Computed values

Q: What does PET-OMat-S (machine-learned potential) give for Te-site Se (SeTe) (next to 2 Cd and 2 Mg) in ordered Mg0.75Cd0.25Te [P-4m2, No. 115] (1 in 16)?
A: The substitutional energy is -0.5 eV.

Q: What does HSE06 give for S-site Br (BrS) in Ag3SbS2Se2 [C2, No. 5] (1 in 8) (remark: doubtful: it includes the strain energy of another functional's geometry)?
A: The substitutional energy is 0.1 eV.

Task: estimate the PET-OMat-S (machine-learned potential) result for Hf-site Ti (TiHf) in YHfB4 [P-3m1, No. 164] (1 in 9).
Answer: substitutional energy 0.3 eV

Q: What does LDA give for W substituting for Ta in L12 TaCo3 [Pm-3m] (1 in 8) (remark: doubtful: it includes the strain energy of another functional's geometry)?
A: The substitutional energy is 0.5 eV.